Calculated properties

| Crystal | Case | Functional | Remark | Result |
|---|---|---|---|---|
| Al(acac)I2* → Al(acac)I* + I* on the Al/Rh-terminated RhAl(110) surface | acac: acetylacetonate | optB88-vdW//rev-vdW-DF2 | the same calculation in rev-vdW-DF2 missed its lab check; the barrier may be too low, as DFT didn't follow the whole path | transition-state energy referenced to the vapor-phase reactant -2.88 eV |
| Si-Si cleavage reaction between F⁻(aq) and the Si(OH)F₂-SiH₃ cluster model of silicon | 1 M etchant, 3 more waters treated explicitly, associative channel | LC-ωPBE-D3(BJ)/SMD//B3LYP-D4 | this method missed its lab check; in ωB97M-V/SMD it lies below a neighboring minimum, so is no barrier from that side | first transition-state free energy referenced to the reactants at infinite separation (silicon–fluorine bond formation, 25 °C) 19.8 kJ mol⁻¹ |
| dissociation step *Zn(C₂H₅)Cl → *ZnCl + *C₂H₅ on the (111) facet of Ni | - | optB88-vdW//rev-vdW-DF2 | the same calculation in rev-vdW-DF2 missed its lab check; only an estimate, as no saddle converged; a reactant or product has no intact minimum | transition-state energy referenced to the vapor-phase reactant -1.17 eV |
| amorphous indium gallium zinc oxide with an atomic ratio of In:Ga:Zn = 5:1:3 | In atom (neighbours O at 2.11, 2.12, 2.13, 2.15 and 2.29 Å; nearest metal In at 3.18 Å), quenched sample no. 4, free of defects | HSE06 ΔSCF on r²SCAN geometries | not checked against measurements; a learned potential made the glass | In 3d core-level shift (CLS) from the mean In binding energy in the pristine film 0.43 eV |